[MACE-MPA-0 (machine-learned potential)] NaHg2GaTe4 (I-42m, no. 121) (remark: without LO-TO splitting): top optical phonon = 181 cm-1
[DFT-LDA] Na2CuAs (Cmcm, no. 63) (remark: without LO-TO splitting): top optical phonon = 314 cm-1
[SG4] MgLa3O (Pm-3m, no. 221) (remark: without LO-TO splitting): top optical phonon = 342 cm-1
[PET-OMAD-S (machine-learned potential)] BaAu2Ga2 (I4/mmm) (remark: without LO-TO splitting): top optical phonon = 163 cm-1
[DFT (PBEsol)] NbRuNiAl (I-4m2, no. 119) (remark: without LO-TO splitting): top optical phonon = 340 cm-1
[DFT (PBEsol)] CsYCdSe3 (Cmcm, no. 63) (remark: without LO-TO splitting): top optical phonon = 214 cm-1
[DFT (PBEsol)] PtNi3O6 (R3, no. 146), (0001)-plane biaxial strain: +3% (remark: without LO-TO splitting): top optical phonon = 580 cm-1
[DFT (PBEsol)] Li2TlGaTe4 (I-4, no. 82), ε = +2% along [001], all other strain components zero (remark: without LO-TO splitting): top optical phonon = 331 cm-1
[r2SCAN meta-GGA] In3GaAl2N6 (P3m1, no. 156), (0001)-plane biaxial strain: -2.4% (remark: without LO-TO splitting): top optical phonon = 828 cm-1
[SOGGA] InAlPSb (R3m, no. 160), [1-100] axis strained uniaxially by +2.4% (remark: doubtful: differences from other cells or methods may come from unequal k-meshes, smearings or other settings; without LO-TO splitting): top optical phonon = 422 cm-1
[r2SCAN meta-GGA] BaCuAlSi2 (I-4m2), +0.8% uniaxial strain along [001] (remark: without LO-TO splitting): top optical phonon = 342 cm-1
[vdW-DF-cx] LiZrPdAl (F-43m, no. 216) (remark: without LO-TO splitting): top optical phonon = 420 cm-1
[MACE-MPA-0 (machine-learned potential)] Y2ZnNiB2N2 (P-4m2) (remark: without LO-TO splitting): top optical phonon = 996 cm-1
[r2SCAN meta-GGA] calcium peroxide (CaO2) (Immm, no. 71), at 5 GPa (remark: without LO-TO splitting): top optical phonon = 924 cm-1
[DFT (PBEsol)] InZn2 (R-3m, no. 166) (remark: without LO-TO splitting): top optical phonon = 186 cm-1
[DFT (PBEsol)] YHfAg4 (Cmmm, no. 65) (remark: without LO-TO splitting): top optical phonon = 184 cm-1
[MACE-MPA-0 (machine-learned potential)] La2IrGaSb (P4/mmm) (remark: without LO-TO splitting): top optical phonon = 303 cm-1
[r2SCAN+D3(BJ)] germanium disulfide (GeS2) (P42/nmc, no. 137) (remark: without LO-TO splitting): top optical phonon = 464 cm-1
[r2SCAN meta-GGA] Ni2Al (Fd-3m, no. 227) (remark: without LO-TO splitting): top optical phonon = 436 cm-1
[DFT (PBEsol)] K2AgIrCl6 (P-3m1, no. 164) (remark: without LO-TO splitting): top optical phonon = 323 cm-1
[r2SCAN meta-GGA] CoAuIn (Imma, no. 74) (remark: without LO-TO splitting): top optical phonon = 261 cm-1
[HSE06 hybrid DFT] W3Fe (Cmmm, no. 65) (remark: without LO-TO splitting): top optical phonon = 263 cm-1
[PET-MAD-S 1.6 (machine-learned potential)] In4GaP5 (I-4) (remark: without LO-TO splitting): top optical phonon = 346 cm-1
[PET-OMAD-S (machine-learned potential)] Ta6PtAg (Pm-3, no. 200) (remark: without LO-TO splitting): top optical phonon = 240 cm-1